Computed values

Y2SrF8 (C2/m), uniaxially strained by -1% along [001] | DFT-r2SCAN | mean atomic volume 13.1 Å³ per atom